Q: What does r²SCAN give for Li2UF7 (R3m, No. 160) (remark: the magnetic order is undecided)?
A: The magnetic moment is 0.10 μB per atom.